DFT results

formula  space group  system  method  remark  vacuum work function [eV]
La2Ni3Ge (11-20) surface  #187  film thickness 4.1 Å  r2SCAN+rVV10  -  3.67
ZrTa2WC4  -  (11-20) slab, around 8 angstroms thick, outermost tantalum swapped out for hafnium  MS-PBEl  -  3.23
TaWN (100) surface  #129  film thickness 6.1 Å  r²SCAN  -  3.80
Y6Ga2Al (10-10) surface  #189  film thickness 13.5 Å  GGA-PBEsol  -  2.92
TaPt8  I4/mmm  (110) surface, 5.9 Å film  WC  -  5.33
ZrPd2Cu (100) surface  #59  film thickness 6.8 Å  HISS+SOC  -  4.13
AgZnTe2  -  (110) slab, thickness ≈ 9 Å  GGA-PBEsol  -  5.32
La6In2Sb  -  (10-10) film, about 8 Å thick (on the ordered crystal's own axes), with Ga for the outermost In  GGA-PBEsol  -  2.98
Ba2Pd6CuP  R-3m  (11-20) surface, 6.8 Å film  HSE  -  3.18
TaCrB4 (11-20) surface  #191  film thickness 7.6 Å  GGA-PBEsol  -  5.05
Cr2ZnC  R-3m  (11-20) surface, 7.0 Å film  GGA-PBEsol  -  4.07
Ta4FeRh  -  (101) slab, around 8 angstroms thick, outermost iron swapped out for cobalt  r²SCAN  -  4.34
ZrNiAuAl (10-10) surface  #164  film thickness 3.7 Å  GGA-PBEsol  -  3.90
V2W7 (10-10) surface  #164  film thickness 15.2 Å  HSEsol  -  4.28
Au5Ag4Al (110) surface  #123  film thickness 8.3 Å  v2-sregTM  -  4.62
Zr3TaSe8  -  P_{Se} (site 4 of 4) in a sheet, P doping level: 12.5%  WC  -  5.59
Rh8Ni (110) surface  #139  film thickness 16.9 Å  r²SCAN  -  5.12
Ni5GaSe2  -  Se_{Ga}× in a sheet, 32-atom host supercell  HSE  -  4.82
Au4CuGa (010) surface  #65  film thickness 10.9 Å  AM05  -  4.54
Ni2AgIn (10-10) surface  #164  film thickness 10.2 Å  GGA-PBEsol  -  4.24
tricopper silicide (111) surface  #221  film thickness 4.2 Å  HSE03  doubtful  4.61
TiAu2Zn2 (110) surface  #63  film thickness 8.2 Å  r²SCAN  -  4.28
NaZrS2 (11-20) surface  #166  film thickness 5.4 Å  DFT-LDA  -  3.83
ZrPdSn (010) surface  #62  film thickness 4.5 Å  rev-vdW-DF2  -  4.57